{"formula": "4H-SiC", "sg": "P63mc", "case": "interstitial C next to interstitial O, net spin 1 μB at charge -1 and 0 μB at charge -2", "xc": "hybrid DFT (HSE06)", "transition level above valence band (-1/-2) [eV]": 2.93, "transition level below conduction band (-1/-2) [eV]": 0.21}
{"formula": "wurtzite beryllium oxide", "sg": "#186", "case": "Fe interstitial", "xc": "r2SCAN with HSE06 band edges", "remark": "a lower state may be missing; less sure for a partly filled d or f shell; the host's gap may be too narrow", "transition level above valence band (+1/0) [eV]": 6.27, "transition level below conduction band (+1/0) [eV]": 3.30}
{"formula": "InAl3P4", "sg": "P-43m", "case": "Cu on In's site, an ordered alloy", "xc": "hybrid DFT (HSE06)", "remark": "less sure for a partly filled d or f shell; a charge may not be stable; the host's gap may be too narrow; this method missed its lab check", "transition level above valence band (+1/0) [eV]": 0.06, "transition level below conduction band (+1/0) [eV]": 2.34}
{"formula": "diamond (carbon)", "case": "substitutional Li, spin-polarized, total moment 1 μB at charge state -2 and 0 μB at charge state -3", "xc": "DD-r2SCAN", "remark": "an unsure charge correction", "transition level above valence band (-2/-3) [eV]": 4.44, "transition level below conduction band (-2/-3) [eV]": 1.15}
{"formula": "ZrO2", "sg": "P42/nmc", "case": "Ni on Zr's site", "xc": "DD-RSH-CAM", "remark": "less sure for a partly filled d or f shell; this method missed its lab check", "transition level above valence band (+1/-2) [eV]": 2.22, "transition level below conduction band (+1/-2) [eV]": 4.42}
{"formula": "tetragonal hafnium oxide", "case": "Co on the Hf site", "xc": "r2SCAN with HSE06 band edges", "remark": "less sure for a partly filled d or f shell; the host's gap may be too narrow; this method missed its lab check", "transition level above valence band (+6/+4) [eV]": 1.48, "transition level below conduction band (+6/+4) [eV]": 4.89, "transition level above valence band (+4/-1) [eV]": 1.52, "transition level below conduction band (+4/-1) [eV]": 4.84, "transition level above valence band (-1/-2) [eV]": 2.35, "transition level below conduction band (-1/-2) [eV]": 4.02}
{"formula": "HfZrO4", "sg": "P21", "case": "Au on Hf's site, an ordered alloy", "xc": "hybrid DFT (HSE06)", "remark": "spin-orbit coupling matters here, and is left out; less sure for a partly filled d or f shell; the host's gap may be too narrow", "transition level above valence band (-1/-2) [eV]": 2.98, "transition level below conduction band (-1/-2) [eV]": 2.76, "transition level above valence band (-2/-3) [eV]": 3.35, "transition level below conduction band (-2/-3) [eV]": 2.38}
{"formula": "α-alumina", "sg": "#167", "case": "complex of C on the Al site and Cl on the O site, lowest-energy structure taken separately for each charge", "xc": "DD-r2SCAN", "remark": "not checked against measurements", "transition level above valence band (+2/+1) [eV]": 4.91, "pressure coefficient of the transition level's height above the valence band (+2/+1) [meV/GPa]": -24, "pressure coefficient of the transition level's depth below the conduction band (+2/+1) [meV/GPa]": 74}
{"formula": "α-quartz silica", "sg": "#154", "case": "complex of N on the O site and the H interstitial, spin-polarized, total moment 1 μB at charge state +1 and 0 μB at charge state 0", "xc": "hybrid DFT (HSE06)", "transition level above valence band (+1/0) [eV]": 1.21, "transition level below conduction band (+1/0) [eV]": 6.61}
{"formula": "rhombohedral barium titanate", "case": "Pd on the Ba site", "xc": "DD-RSH-CAM", "remark": "less sure for a partly filled d or f shell", "transition level above valence band (-1/-2) [eV]": 4.35, "transition level below conduction band (-1/-2) [eV]": 0.85}
{"formula": "tetragonal strontium titanate", "sg": "#140", "case": "vacancy on the Ti sublattice, μ_tot(q = 0) = 0 μB, μ_tot(q = -1) = 1 μB, q = 0 in a metastable atomic configuration", "xc": "DFT (r2SCAN)", "remark": "a lower electronic state was found; one charge is never the lowest (negative U); one charge would lose its carrier to a band; depends on the cell's size; the host itself traps this carrier about as well; may include a distortion of the host itself; this method missed its lab check", "transition level above valence band (0/-1) [eV]": -0.38, "transition level below conduction band (0/-1) [eV]": 2.68}
{"formula": "Al2SbAs", "sg": "#115", "case": "C on the Al site, ordered phase of the alloy", "xc": "G0W0 from r2SCAN + r2SCAN+rVV10 relaxation energies", "remark": "spin-orbit coupling matters here, and is left out; not converged with the cell's size; not checked against measurements", "transition level above valence band (+1/0) [eV]": 0.98}